Calculated properties

[DFT-PBEsol] Ca2FePbO6 in I4/m (remark: not the ground state): computed band gap = 0.00 eV